Q: What does DFT-r2SCAN give for a neutral Al vacancy (site 2 of 2) in Cd3Al2SnO8 in Cm (28-atom cell)?
A: The total spin moment ms of the cell is 3 μ_B and the maximum local spin moment is 0.542 μ_B.